LAK with a full core hole on r²SCAN geometries predicts that an O atom (neighbours Ga at 1.83 Å (which has 4 O), Ga at 1.86 Å (3 O), Zn at 1.97 Å (4 O); 3.02 Å from the defect) at an O vacancy (charge 0; the missing O was bonded to 1 In, 1 Ga and 1 Zn; nearest metals Zn at 1.3 Å, Ga at 2.0 Å, In at 2.4 Å, Ga at 3.2 Å and Ga at 3.5 Å) in amorphous InGaZnO4 (cooled at 270 K/ps) (1 eV broadening, energy scale calibrated to ZnO's measured peak) (remark: such values missed their lab check; a learned potential made the glass) has an onset of the O K-edge absorption (where the cross-section reaches 0.25 Mb) of 531.98 eV, a centroid of the O K-edge absorption (over 528 to 548 eV) of 538.70 eV, a peak energy of the O K-edge absorption (1st of 2 peaks) of 535.8 eV and a peak energy of the O K-edge absorption (2nd of 2 peaks) of 537.4 eV.